Task: estimate the PBEsol result for KRbCu2Cl3Br3 (Cm).
Answer: mean nearest-neighbour (NN) distance of rubidium for a coordination number of 11 3.547 Å and mean nearest-neighbour (NN) distance of potassium for a coordination number of 11 3.530 Å